non-crystalline InGaZnO4 formed by cooling at 270 kelvin per picosecond, O atom (bonded to 2 In and 1 Ga; 3.08 Å from the defect) at an O vacancy (charge 0; the missing O was bonded to 2 In, 1 Ga and 1 Zn; nearest metals Ga at 1.6 Å, In at 1.9 Å, Zn at 2.0 Å, In at 2.3 Å and In at 3.6 Å) by HSE06 on r2SCAN geometries (remark: such values missed their lab check; a learned potential made the glass) => ¹⁷O quadrupolar coupling constant C_Q 4.04 MHz